Simulation summary

According to ωB97M-V//ωB97X-D3(BJ), the gas-phase ion-pair formation e⁻ + RhCp(CO)(N2) → Rh(CO)(N2)⁺ + Cp⁻ + e⁻ (remark: not checked against measurements; far from the other functionals) has a thermochemical threshold energy at 0 K of 8.80 eV.
According to HSE06-D3//r2SCAN+rVV10, adsorption of AlCl₃ on fluorinated anatase TiO₂(101) bearing 5.2 terminal and 5.2 bridging F per nm² (intact molecule, surface coverage 0.86 nm^-2) (remark: not checked against measurements) has an adsorption energy (against half a free Al2Cl6 molecule) of -0.36 eV.
At the r2SCAN+rVV10 on rescaled rev-vdW-DF2 geometries level, inward diffusion of H at the Si-terminated tetragonal MoSi2(112) surface (1.2 H atoms/nm², from its most stable site up to 2.15 Å deep to that 2.15 to 4.3 Å deep) (remark: not checked against measurements) shows an overall barrier (without zero-point energy) of 0.31 eV.
According to RPBE on r2SCAN+rVV10 geometries, one rhenium atom on an unsupported 1H-WS₂ monolayer with a pair of sulfur vacancies stacked directly above one another in the two faces (remark: the same calculation in r2SCAN+rVV10 missed its lab check; a second code binds it more weakly) has a binding energy (at its deepest site, against the free atom, positive if bound) of 3.26 eV and an energy relative to the free atom (at the transition state for passing through) of -0.14 eV.
At the PBEsol ΔSCF on r2SCAN+rVV10 geometries level, an F atom (bonded to Hf; one of 2 alike) of intact adsorbed HfF4 on clean Cu(111) (at a coverage of 1.14/nm²) (remark: its lab check passed, but had no case like this) shows a core-level F 1s binding energy (from the Fermi level, calibrated to one measured line) of 684.71 eV.
According to RPBE//PBE0-D3(BJ), the gas-phase reaction Al(CH3CH(CH2)CH3)2(CH3O) → Al(CH3CH(CH2)CH3)(CH3O) + CH3CH(CH2)CH3 (remark: not checked against measurements) has a reaction enthalpy at 298 K of 262.0 kJ/mol.
According to binary-encounter-Bethe (BEB) theory on Hartree-Fock orbitals with an ωB97M-V threshold, gaseous Hdmap (name: 1-dimethylamino-2-propanol) (remark: not checked against measurements) has an electron-impact ionization rate coefficient (Maxwellian electrons, kT = 2 eV) of 3.2e-16 m³/s, an electron-impact ionization rate coefficient (Maxwellian electrons, kT = 3 eV) of 2.5e-15 m³/s, an electron-impact ionization rate coefficient (Maxwellian electrons, kT = 5 eV) of 1.8e-14 m³/s and an electron-impact ionization rate coefficient (Maxwellian electrons, kT = 10 eV) of 1e-13 m³/s.
At the r2SCAN-D4//ωB97X-D3(BJ) level, the gas-phase dissociative electron attachment e⁻ + TaCl4(NH2) → TaCl3(NH2) + Cl⁻ (remark: not checked against measurements) shows a thermochemical threshold energy at 0 K of 0.49 eV.
According to harmonic transition-state theory on optB88-vdW//rev-vdW-DF2, SiH₂OC(CF₃)(CHC(CF₃)(O))(ads) → SiHOC(CF₃)(CHC(CF₃)(O))(ads) + H(ads) on Rh(111) (remark: the same calculation in rev-vdW-DF2 missed its lab check on barriers; no saddle, as the path falls straight to the products; a reactant or product has no intact minimum; further bonds break past the saddle) has a log10 of the backward rate constant in s⁻¹ (300 °C, per site at unit coverages) of 8.7.
According to TASK on r2SCAN geometries, SiGe (F-43m) with Al on 0.926% of the Ge sites (2.2×10²⁰ cm⁻³) (ordered alloy, periodic array of neutral dopants, at the undoped r2SCAN lattice, no spin-orbit coupling) (remark: the same calculation in HSE06 missed its lab check) has an optical effective mass of the holes of 0.268 m_e and a unscreened plasma energy of 1.06 eV.
At the r2SCAN+rVV10//rev-vdW-DF2 level, NH2 adsorbed on Ir(111) precovered with 9.7 F per nm² (1.03 nm² cell) (remark: the same calculation in rev-vdW-DF2 missed its lab check on clean surfaces) shows a formation energy (against NH3(g) and H2(g)) of -1.19 eV and a change in adsorption energy from the clean surface (positive if weaker) of -0.58 eV.
According to harmonic transition-state theory on rev-vdW-DF2, the reaction Al(Me-amd)* → Al* + Me-amd* on Al/Co-terminated CoAl(110) (Me-amd: N,N'-dimethylacetamidinate) (remark: this method missed its lab check on barriers; a much lower path may exist; DFT didn't follow the whole path) has a log10 of the forward rate constant in s⁻¹ (200 °C) of -4.2, a log10 of the forward rate constant in s⁻¹ (300 °C) of -1.6, a log10 of the forward rate constant in s⁻¹ (400 °C) of 0.1 and a log10 of the backward rate constant in s⁻¹ (300 °C, per site at unit coverages) of 5.7.
According to transition-state theory on optB88-vdW//r2SCAN+rVV10 (no better than guessing on published processes), the initial uptake of tricarbonyl(trimethylenemethane)ruthenium after the inhibitor (tert-butyl)(dimethylamino)dimethylsilane (100 Pa; a full layer wherever it stays) on bare TiN(100) versus amorphous SiO₂ with 4.1 OH per nm² (P_prec = 10 Pa) (remark: r2SCAN+rVV10 missed its lab check on sticking probabilities; first steps on ideal surfaces, not a film's selectivity; one patch of a glass that a learned potential made; the limits are for a further step that takes 1 s or no time; the reference surface relaxed to a lower form; the slab has a lower form; this approach missed its lab check on selectivity; uptake on SiO2 is rough) has a lower limit of log10 of the uptake rate on TiN(100) over that on SiO2 (150 °C) of 13.9, a lower limit of log10 of the uptake rate on TiN(100) over that on SiO2 (250 °C) of 9.0, a lower limit of log10 of the uptake rate on TiN(100) over that on SiO2 (350 °C) of 5.6, a upper limit of log10 of the uptake rate on TiN(100) over that on SiO2 (150 °C) of 20.3, a upper limit of log10 of the uptake rate on TiN(100) over that on SiO2 (250 °C) of 17.8 and a upper limit of log10 of the uptake rate on TiN(100) over that on SiO2 (350 °C) of 14.8.
At the r2SCAN+rVV10 level, the reaction Zr* + 4 F* + HCOOH(g) → Zr vacancy + ZrF3(HCOO)(g) + HF(g) at a top Zr atom (originally bonded to 6 F) on ZrF₄ (β polymorph), (100) surface (1.54 nm² supercell) (remark: this method missed its lab check on which materials etch) shows an overall reaction energy per atom removed of 3.66 eV.
According to transition-state theory on RPBE-D3(0) on r2SCAN+rVV10 geometries, a single Ne atom interacting with a perfect free-standing graphene monolayer (remark: not checked against measurements; bonds of the sheet break open; rough, by a factor of ten or more; no tunnelling) has a log10 of the rate of crossing the barrier through the sheet in s⁻¹ (per opening, from the gas at 1 bar, 25 °C) of -249.3 and a log10 of the rate of crossing the barrier through the sheet in s⁻¹ (per opening, from the gas at 1 bar, 400 °C) of -107.1.
At the LAK on r2SCAN geometries level, an O atom (bonded to 1 In, 1 Ga and 1 Zn at 1.83 to 2.08 Å) in amorphous InGaZnO₄ generated with a cooling rate of 3 K/ps (melt-quench model no. 7, without defects) (remark: such values missed their lab check; a learned potential made the glass) shows a quadrupole coupling C_Q of ¹⁷O of 5.34 MHz.
According to r²SCAN, N on O's site in amorphous In-Ga oxide (In:Ga = 2:1) (at an O site originally bonded to Ga at 1.90 Å, In at 2.03 Å, In at 2.18 Å, Fermi level at the conduction band minimum, against ½N2 and ½O2) (remark: a learned potential made the glass; not checked against measurements, and a related check on crystals missed; one site in one model) has a formation energy (charge +1) of 4.76 eV and a formation energy (charge -1) of 4.80 eV.
According to r2SCAN (VASP), B substituting for Si at an intrinsic stacking fault (ISF) on (111) in SiC in F4̄3m (defect charge of -1) (remark: not checked against measurements; uncertain by about 0.01 eV from the potential step across the fault) has a segregation energy (on the site nearest the fault plane, negative if bound, from the side of the polar fault on which the guest's energy is lower) of 0.135 eV and a segregation energy (on the lowest site near the fault, negative if bound, from the side of the polar fault on which the guest's energy is lower) of -0.005 eV.
According to rev-vdW-DF2//r2SCAN+rVV10, Zr(NMe2)4 adsorbed on fluorinated monoclinic HfO2(001), with 7.6 bridging F per nm² (intact molecule, surface coverage 0.95 nm^-2) (remark: not checked against measurements; one of several forms of this termination; the surface is metastable, as it has a lower form) has an adsorption energy (negative if bound) of -2.88 eV.
At the scalar-relativistic r2SCAN level, a free pair of neutral scandium and rhenium atoms (lowest-energy spin-unrestricted solution found) shows a net number of unpaired spins (0.7 Å apart) of 0.00, a net number of unpaired spins (0.8 Å apart) of 0.00, a net number of unpaired spins (0.9 Å apart) of 0.00, a net number of unpaired spins (1 Å apart) of 0.00, a net number of unpaired spins (1.1 Å apart) of 0.00 and a net number of unpaired spins (1.2 Å apart) of 0.00.
According to RPBE ΔSCF on r2SCAN+rVV10 geometries, a C atom (in C4H9O; bonded to 3 H and C) of reacted butanal (turned into C4H9O (with H from the slab, on Ru)) on Ru(0001), with a full layer of H in fcc hollows (coverage 0.99 per nm²) (remark: not checked against measurements; other products may be lower; the hole is probably overscreened in this small cell) has a core-level C 1s binding-energy shift (relative to C bonded to 3 H and C in gaseous butanal, after adding the adsorbate-free surface's work function) of -1.01 eV.
At the optB88-vdW//rev-vdW-DF2 level, dissociation of surface-bound cyclo[CH(SiCl₃)CHCHCHCH] into cyclo[CH(SiCl₂)CHCHCHCH]* and Cl* on Mo₃Si(110) terminated by Si (remark: the same calculation in rev-vdW-DF2 missed its lab check; DFT didn't follow the whole path) shows an activation barrier from the adsorbed reactant of 0.67 eV and an energy of the transition state relative to the gas-phase reactant of -0.22 eV.
According to RPBE//r2SCAN+rVV10, the reaction Ga (second layer) + Si (top layer) → Ga (top layer) + Si (second layer) (direct exchange between the top two layers; the two bonded atoms swap places directly, with no adatom or vacancy to help) on clean Si(001)-2x1 with its in-plane lattice constant changed by −1.5% (2.29 nm² supercell) (remark: not checked against measurements; its electronic state is in doubt) has an activation barrier (from an intermediate) of 0.81 eV and a reverse barrier of 1.31 eV.
According to r2SCAN ΔSCF on r2SCAN+rVV10 geometries, a surface Ni atom (bonded to 4 Si, and to C and Co of the adsorbate; level with the adsorbate-free surface's top heavy atom) beside intact adsorbed CoCp(CO)2 on bare NiSi(010), in the setting Pnma, whose b is the shortest axis (coverage 0.89 per nm²) (remark: its lab check passed, but had no case like this; the thin slab distorts; the surface is metastable, as it has a lower form; partly dissociated, with a bond stretched by over 18%; a bond of the surface opens) has a core-level Ni 2p3/2 binding-energy shift (relative to the substrate's own line) of -0.22 eV, an initial-state part of the Ni 2p3/2 shift (relative to the substrate's own line) of -0.27 eV and a final-state (screening) part of the Ni 2p3/2 shift (relative to the substrate's own line) of 0.05 eV.